{"compound": "Gd3BiO7", "space_group": "P-1", "method": "r2SCAN", "Bi 6p orbital occupancy per atom": 1.1, "bismuth 6p band centre (filled states only, valence band top at zero) [eV]": -4.15, "O 2p orbital occupancy per atom": 4.9, "oxygen 2p band centre (filled states only, valence band top at zero) [eV]": -1.93}
{"compound": "Nb3BP", "space_group": "Cmcm", "method": "r2SCAN", "Nb 4d orbital occupancy per atom": 4.2, "centre of gravity of the occupied Nb 4d states with respect to the Fermi energy [eV]": -2.98, "B 2p orbital occupancy per atom": 2.4, "centre of gravity of the occupied B 2p states with respect to the Fermi energy [eV]": -3.25, "P 3p orbital occupancy per atom": 3.5, "centre of gravity of the occupied P 3p states with respect to the Fermi energy [eV]": -4.93}
{"compound": "Sc4AuGeO", "space_group": "Cmcm", "method": "r2SCAN", "Sc 3d orbital occupancy per atom": 1.8, "centre of gravity of the occupied Sc 3d states with respect to the Fermi energy [eV]": -2.20, "Au 5d orbital occupancy per atom": 9.5, "centre of gravity of the occupied Au 5d states with respect to the Fermi energy [eV]": -5.18, "Ge 4s orbital occupancy per atom": 1.5, "centre of gravity of the occupied Ge 4s states with respect to the Fermi energy [eV]": -8.76}
{"compound": "Cs3OCl", "space_group": "Pnma", "method": "r²SCAN+rVV10", "Cs 5p orbital occupancy per atom": 5.9, "cesium 5p band centre (filled states only, valence band top at zero) [eV]": -8.65, "O 2p orbital occupancy per atom": 5.4, "oxygen 2p band centre (filled states only, valence band top at zero) [eV]": -0.23, "Cl 3p orbital occupancy per atom": 5.8, "chlorine 3p band centre (filled states only, valence band top at zero) [eV]": -3.58}